Calculated properties

## monoclinic Zr₂RhGe in P2₁/m
DFT (r2SCAN) results
density of states within about 0.2 eV of the Fermi level: 0.800 states/eV per atom

## orthorhombic Ca₂CdAsSb in Cmc2₁
hybrid DFT (HSE06) results
theoretical smallest direct gap: 1.347 eV

## monoclinic Ba₂SnI₆ in C2/m, in the Sr₂SnI₆ lattice
r2SCAN+rVV10 results
mean distance to the nearest neighbour: 3.258 Å
mean distance from the Ba site to its 6 nearest neighbours: 3.423 Å

## Hf4SiC2S in P-6m2
PET-OMat-S (machine-learned potential) results
bulk modulus: 164 GPa

## trigonal ordered Ta₀.₅Nb₀.₅SSe in P3m1
rVV10 results
formation energy: -0.96 eV/atom

## TiIr5P in P4/mmm, on the lattice of TiPt5P
DFT-PBEsol results
lowest optical phonon at the zone centre (negative if imaginary): 84.63 cm⁻¹

## orthorhombic ZrMnFeP₂ in F222
TM results
density of states within about 0.4 eV of the Fermi level: 0.639 states/eV per atom

## tetragonal In₂Pd₃Zn in P4/mmm
SevenNet-0 (machine-learned potential) results
volume: 16.9 Å³/atom